amorphous Zr55Cu30Al10Ni5
functional: DFT (r2SCAN)
remark: a learned potential made the glass; not converged
Seebeck coefficient α (T = 300 K): 2.3 uV/K

amorphous Sn56Ga23In21 oxide
functional: r2SCAN+rVV10
remark: a learned potential made the glass
electronic dielectric constant: 4.11
relative permittivity εr (static): 13.8

glassy HfO₁.₀₂N₀.₆₅
functional: r2SCAN+rVV10
remark: a learned potential made the glass; this method failed its lab check; its conductivities tend to be low
Allen–Feldman thermal conductivity κAF at room temperature: 0.832 W/(m K)
thermal diffusivity κ/(ρc) at room temperature: 0.335 mm²/s

glassy Si (mass density 2.332 g cm⁻³)
functional: r2SCAN+rVV10
remark: a learned potential made the glass
harmonic heat capacity at 100 K: 0.293 kJ/(kg K)
harmonic heat capacity at 150 K: 0.457 kJ/(kg K)
harmonic heat capacity at 200 K: 0.579 kJ/(kg K)
harmonic heat capacity at 250 K: 0.663 kJ/(kg K)
harmonic heat capacity at room temperature: 0.719 kJ/(kg K)
harmonic heat capacity at 400 K: 0.784 kJ/(kg K)

amorphous Hf80Al20 oxide
functional: r2SCAN+rVV10
remark: a learned potential made the glass
Cahill-Pohl lower limit to the thermal conductivity at room temperature: 0.98 W/(m K)
Cahill-Pohl lower limit to the thermal conductivity at high T: 1.1 W/(m K)
compressional wave velocity: 5.00 km s⁻¹
transverse sound velocity: 2.65 km s⁻¹

non-crystalline Mo₇₂Ni₁₆Nb₁₂
functional: DFT (r2SCAN)
remark: a learned potential made the glass; some cells are partly ordered; not converged
Seebeck coefficient α (T = 300 K): 3.0 uV/K

non-crystalline Co₅₉B₃₀Zr₁₁
functional: DFT (r2SCAN)
remark: a learned potential made the glass
harmonic heat capacity at 100 K: 0.209 kJ/(kg K)
harmonic heat capacity at 150 K: 0.301 kJ/(kg K)
harmonic heat capacity at 200 K: 0.361 kJ/(kg K)
harmonic heat capacity at 250 K: 0.402 kJ/(kg K)
harmonic heat capacity at room temperature: 0.430 kJ/(kg K)
harmonic heat capacity at 400 K: 0.463 kJ/(kg K)

glassy HfO₂-SiO₂-La₂O₃ (molar ratio 56:29.7:14.3)
functional: r2SCAN+rVV10
remark: a learned potential made the glass; this method failed its lab check; its conductivities tend to be low
thermal conductivity at 600 K from Allen-Feldman theory: 0.780 W/(m K)

glassy Se₅₂Ge₃₈In₁₀
functional: r2SCAN+rVV10
remark: a learned potential made the glass
mass per unit volume: 5.04 g/cm3

glassy B₂O₃-SiO₂ (molar ratio 35.1:64.9)
functional: DFT (r2SCAN)
remark: a learned potential made the glass
DC dielectric constant: 3.669

non-crystalline Cu₅₀Ta₅₀
functional: DFT (r2SCAN)
remark: a learned potential made the glass; some cells are partly ordered
DC electrical resistivity at room temperature in the Kubo–Greenwood formalism: 155 uOhm cm

glassy Al₂₅O₆₂.₅Si₁₂.₅, As dopant on an Al site, site-averaged
functional: hybrid DFT (HSE06)
remark: this method failed its lab check; a learned potential made the glass; HSE06 spreads holes too much in silica
(0/+2) thermodynamic transition level above the valence band edge: 2.01 eV
(0/+2) thermodynamic transition level below the conduction band edge: 3.73 eV